Task: estimate the PBEsol (partly with r2SCAN force constants) + T-matrix and Boltzmann transport result for a vacancy on the N sublattice of AlN (charge state +3, free-carrier scattering neglected, defect concentration 1 × 10²⁰ cm⁻³, directionally averaged) (remark: the same calculation in r2SCAN missed its lab check on dopants that give free carriers; the defect's scattering is probably a little low; a lower structure may have been missed; this charge state may not be the stable one).
Answer: κ_L at 200 K 180 W/mK, κ_L at 400 K 98.9 W/mK and κ_L at 600 K 71.4 W/mK

Q: What does PBEsol (partly with r2SCAN force constants) + T-matrix and Boltzmann transport give for interstitial Mn in C (Fd-3m) (charge +1, no free-carrier scattering, 1e20 defects/cm³) (remark: the same calculation in r2SCAN missed its lab check on dopants that give free carriers; from a small supercell, whose images affect the defect strongly; rough, as a distortion around the defect is nearly unstable)?
A: The κ_L at 200 K is 490 W/mK, the κ_L at 400 K is 302 W/mK and the κ_L at 600 K is 283 W/mK.